Within DFT (r2SCAN), Ta5W4Cr (P4/mmm) is found to have a formation energy per atom of 0.0 eV/atom.